Calculated properties

Calculations on a substitutional titanium impurity at the scandium site (next to 1 Co, 4 Rh, 6 Sc and 3 Zn) in Sc4Rh2CoZn (space group R-3m) (1 in every 16 substituted) with PET-OMat-S (machine-learned potential) yield a substitutional energy of 0.3 eV.
Calculations on a substitutional gold impurity at the copper site in Sc3Cu3SiGe2 (space group P31m) (1 in every 9 substituted) with r²SCAN+SOC (remark: doubtful: it includes the strain energy of another functional's geometry) yield a substitutional energy of -0.3 eV.
Calculations on Br substituting for S in ZrS (space group P4/nmm) (1 in 16) with GGA-PBEsol yield a substitutional energy of 2.1 eV.
With GGA-PBEsol, we obtain for a substitutional lead impurity at the tantalum site in L12 TaRh3 (space group Pm-3m) (1 in every 8 substituted) a substitutional energy of 2.6 eV.
With r²SCAN, we obtain for a substitutional chlorine impurity at the bromine site (4-fold site) in TlSnBr3 (space group Cmcm) (1 in every 18 substituted) a substitutional energy of -0.3 eV.
With MACE-MPA-0 (machine-learned potential), we obtain for a substitutional indium impurity at the gallium site in NiGaSn (space group F-43m) (1 in every 8 substituted) a substitutional energy of 0.4 eV.
Calculations on a substitutional phosphorus impurity at the selenium site (site 1 of 2) in Pd3Se4 (space group R-3m) (1 in every 16 substituted) with TM (remark: doubtful: it includes the strain energy of another functional's geometry) yield a substitutional energy of 0.8 eV.
With r²SCAN, we obtain for a substitutional oxygen impurity at the carbon site in Ta3CN2 (space group P-6m2) (1 in every 8 substituted) a substitutional energy of -4.2 eV.
Calculations on a substitutional copper impurity at the palladium site (site 2 of 3) in Ba2Pd4ZnAs3 (space group P-4m2) (1 in every 16 substituted) with HSE yield a substitutional energy of 0.5 eV.
With PET-OMat-S (machine-learned potential), we obtain for a substitutional silver impurity at the nickel site (site 2 of 2) in TiNi4Al5 (space group P4/mmm) (1 in every 16 substituted) a substitutional energy of 1.6 eV.
Calculations on a substitutional germanium impurity at the indium site in Cd2In3AlO8 (space group R-3m) (1 in every 6 substituted) with PET-OMat-S (machine-learned potential) yield a substitutional energy of 0.4 eV.
Calculations on Se substituting for P in MgNiP (space group P63/mmc) (1 in 8) with MACE-MPA-0 (machine-learned potential) yield a substitutional energy of 0.1 eV.
With GGA-PBEsol, we obtain for a substitutional gallium impurity at the cobalt site in L12 TiCo3 (space group Pm-3m) (1 in every 24 substituted) a substitutional energy of -0.9 eV.
With r²SCAN, we obtain for a substitutional gold impurity at the rhodium site (site 1 of 3) in Sc2Ir3Rh3B4 (space group P2/m) (1 in every 6 substituted) (remark: doubtful: it includes the strain energy of another functional's geometry) a substitutional energy of 1.8 eV.
With r²SCAN, we obtain for Bi substituting for Sb in Hf6IrSb2 (space group P31m) (1 in 6) a substitutional energy of 1.1 eV.
Calculations on Si substituting for In (next to 8 In and 4 Sn) in In3Sn4 (space group I4/mmm) (1 in 15) with AM05 (remark: doubtful: it includes the strain energy of another functional's geometry) yield a substitutional energy of 0.8 eV.
With SevenNet-l3i5+D3(BJ) (machine-learned potential), we obtain for platinum at a substitutional site (site 1 of 2) in S (space group P32) (1 in every 27 substituted) a substitutional energy of 0.6 eV.
With r²SCAN, we obtain for a substitutional aluminum impurity at the boron site (site 1 of 3) in YB4 (space group P4/mbm) (1 in every 32 substituted) a substitutional energy of 5.2 eV.
Calculations on a substitutional germanium impurity at the silicon site (next to 9 Si, 4 Ti and 1 W) in Ti3WSi8 (space group C222) (1 in every 16 substituted) with r²SCAN yield a substitutional energy of 0.5 eV.
With HSE, we obtain for a substitutional silver impurity at the niobium site in Nb3Te4 (space group P63/m) (1 in every 12 substituted) a substitutional energy of 1.8 eV.
Calculations on silver at a substitutional site in rhombohedral Bi (1 in every 32 substituted) with TM (remark: doubtful: it includes the strain energy of another functional's geometry) yield a substitutional energy of 1.2 eV.
Calculations on a substitutional selenium impurity at the sulfur site (site 4 of 6) in CdS (space group Cm) (1 in every 24 substituted) with vdW-DF3-opt1 (remark: doubtful: it includes the strain energy of another functional's geometry) yield a substitutional energy of 0.3 eV.
With HSE, we obtain for a substitutional potassium impurity at the rubidium site in RbCu2VS4 (space group Ama2) (1 in every 4 substituted) a substitutional energy of 0.1 eV.
Calculations on a substitutional cerium impurity at the strontium site in scheelite-type SrMoO4 (1 in every 4 substituted) with r²SCAN yield a substitutional energy of 0.0 eV.
With GGA-PBEsol, we obtain for I substituting for Se (site 1 of 2) in Hg2Zn3S3Se2 (space group R3m) (1 in 8) a substitutional energy of 0.8 eV.
With r²SCAN+rVV10, we obtain for Pd substituting for Ge in half-Heusler TiPtGe (space group F-43m) (1 in 8) a substitutional energy of 2.7 eV.
With GGA-PBEsol, we obtain for a substitutional sodium impurity at the rubidium site in RbICl (space group P-1) (1 in every 10 substituted) a substitutional energy of 0.6 eV.
With HSE, we obtain for As substituting for W in δ-WN (space group P-6m2) (1 in 18) (remark: doubtful: this method may have relaxed the cell to another structure than the given one) a substitutional energy of 1.7 eV.
Calculations on a substitutional iridium impurity at the magnesium site in LiNbO3-type MgTiO3 (space group R3c) (1 in every 8 substituted) with MS0 (remark: doubtful: it includes the strain energy of another functional's geometry) yield a substitutional energy of 7.6 eV.
With MS0, we obtain for a substitutional zinc impurity at the bismuth site (site 3 of 3) in Bi3InS6 (space group Cm) (1 in every 9 substituted) (remark: doubtful: it includes the strain energy of another functional's geometry) a substitutional energy of 0.4 eV.
Calculations on a substitutional cobalt impurity at the iron site in L10 NiFe (1 in every 16 substituted) with GGA-PBEsol yield a substitutional energy of 0.0 eV.
Calculations on a substitutional titanium impurity at the iron site in monoclinic FeAsO4 (space group P21/c) (1 in every 8 substituted) with r²SCAN (remark: not the ground state; doubtful) yield a substitutional energy of -4.5 eV.